With rev-vdW-DF2, we obtain for the elementary step Al(C2H5)F2* + * → AlF2* + C2H5* on Al-terminated RuAl(100) a breaking Al-C bond distance at the TS of 2.10 Å, a modulus of the imaginary harmonic frequency of the transition structure on a rigid slab of 9 cm-1, a q_Bader(ads) at the TS of -1.31 e and a ZPE correction to the forward barrier of -0.04 eV.